PBEsol predicts that SnZnLiNaSe4 (Pc) (in the unit cell of NaLiZnGeSe4) (remark: without LO-TO splitting) has a top zone-centre optical mode of 371 cm⁻¹.
r2SCAN gives PbSi4C5 (P3m1) (remark: without LO-TO splitting) a top zone-centre optical mode of 936 cm⁻¹.
PET-OMAD-S (machine-learned potential) gives NbCu3 (P4/mmm) (remark: without LO-TO splitting) a top zone-centre optical mode of 239 cm⁻¹.
PBEsol predicts that V2SiMoC4 (P3m1) (under biaxial strain of -1% in the (0001) plane) (remark: without LO-TO splitting) has a top zone-centre optical mode of 760 cm⁻¹.
r2SCAN+rVV10 predicts that MoZrSeTe3 (P3m1) (remark: without LO-TO splitting) has a top zone-centre optical mode of 276 cm⁻¹.
SOGGA predicts that Ruddlesden-Popper ZrBa2O4 (I4/mmm) (remark: without LO-TO splitting) has a top zone-centre optical mode of 535 cm⁻¹.
r2SCAN gives InCoMn2 (F-43m) (under biaxial strain of -1.5% in the (111) plane) (remark: not the ground state; without LO-TO splitting) a top zone-centre optical mode of 261 cm⁻¹.
r2SCAN predicts that AgNa2AsS4 (I-4) (remark: without LO-TO splitting) has a top zone-centre optical mode of 399 cm⁻¹.
SevenNet-0 (machine-learned potential) gives Mg3CdS4 (R3m) (external pressure of 0.5 GPa) (remark: without LO-TO splitting) a top zone-centre optical mode of 353 cm⁻¹.
PBEsol predicts that Al2CuAgTe4 (I-42m) (remark: without LO-TO splitting) has a top zone-centre optical mode of 336 cm⁻¹.
PET-MAD-S 1.6 (machine-learned potential) gives Mo2Ge (P4/nmm) (remark: without LO-TO splitting) a top zone-centre optical mode of 265 cm⁻¹.
HSE06 predicts that AlGaNAs (P3m1) (remark: without LO-TO splitting) has a top zone-centre optical mode of 729 cm⁻¹.
PET-OMat-S (machine-learned potential) predicts that Co2V (Immm) (in the unit cell of WCo2) (remark: without LO-TO splitting) has a top zone-centre optical mode of 212 cm⁻¹.
optB88-vdW gives rock-salt YN (ε_[001] = -1.5%, uniaxial) (remark: without LO-TO splitting) a top zone-centre optical mode of 253 cm⁻¹.
HSE06 gives Cd4MgTe5 (I-4m2) (-3% biaxial (001) strain at constant perpendicular cell length) (remark: without LO-TO splitting) a top zone-centre optical mode of 292 cm⁻¹.
PBEsol predicts that SnKO3 (P4mm) (remark: without LO-TO splitting) has a top zone-centre optical mode of 628 cm⁻¹.
r2SCAN gives WMnAl (I4mm) (on the lattice of CrMnAl) (remark: without LO-TO splitting) a top zone-centre optical mode of 448 cm⁻¹.
r2SCAN predicts that Al3NPAs (P3m1) (external pressure of 4 GPa) (remark: without LO-TO splitting) has a top zone-centre optical mode of 713 cm⁻¹.
r2SCAN+D3(BJ) predicts that Mg2Al2S3Te2 (P-3m1) (at 1.5 GPa) (remark: without LO-TO splitting) has a top zone-centre optical mode of 585 cm⁻¹.
MACE-MPA-0 (machine-learned potential) gives YZnAsO (R-3m) (remark: without LO-TO splitting) a top zone-centre optical mode of 399 cm⁻¹.
PET-OMat-S (machine-learned potential) predicts that PtIrNiMn (Pmmm) (remark: without LO-TO splitting) has a top zone-centre optical mode of 234 cm⁻¹.
AM05 predicts that WNa3O3F3 (R3) (remark: without LO-TO splitting) has a top zone-centre optical mode of 914 cm⁻¹.
PBEsol gives AlGa4As3N2 (C2) (external pressure of 12 GPa) (remark: without LO-TO splitting) a top zone-centre optical mode of 688 cm⁻¹.
HSE06 gives SnCdCa (P6_3mc) (remark: without LO-TO splitting) a top zone-centre optical mode of 203 cm⁻¹.
rVV10 gives BSeCl (Amm2) (ε_[010] = -1%, uniaxial) (remark: without LO-TO splitting) a top zone-centre optical mode of 943 cm⁻¹.
HISS predicts that Al3InP3As (P3m1) (in the unit cell of InGa3P3As) (remark: without LO-TO splitting) has a top zone-centre optical mode of 477 cm⁻¹.
MACE-MPA-0 (machine-learned potential) predicts that Pb5ZnS3Se3 (R3) (remark: without LO-TO splitting) has a top zone-centre optical mode of 202 cm⁻¹.
HSE06 gives L12 TaRh3 (Pm-3m) (+2.25% shear strain between [110] and [001]) (remark: without LO-TO splitting) a top zone-centre optical mode of 254 cm⁻¹.
PBEsol predicts that PbGe8C (R3m) (remark: without LO-TO splitting) has a top zone-centre optical mode of 597 cm⁻¹.
PET-OMat-S (machine-learned potential) predicts that Al2GaP2Sb (I-4m2) (remark: without LO-TO splitting) has a top zone-centre optical mode of 393 cm⁻¹.
PET-OMat-S (machine-learned potential) gives Mg2Li2SbP (P4mm) (remark: without LO-TO splitting) a top zone-centre optical mode of 363 cm⁻¹.
r2SCAN gives Sc2Se3 (R-3c) (remark: without LO-TO splitting) a top zone-centre optical mode of 294 cm⁻¹.